With DFT-HSE06, we obtain for a neutral V-on-In antisite in NbV4In (F-43m) (24-atom cell, from the pure elements) (remark: doubtful: it includes the strain energy of another functional's geometry) a formation energy of 0.10 eV.